First-principles data

Crystal	Symmetry	Case	Method	Remark	E − E(Fmmm) [meV/atom]
tetragonal CuGe2	I4/mcm, tetragonal	started as I4/mcm	AM05	doubtful: it includes the strain energy of another functional's geometry	2.62